Simulation summary

Within r2SCAN, AlGaTe3 [Imm2] (1 + 1 superlattice) is found to have an E_form of -0.46 eV/atom.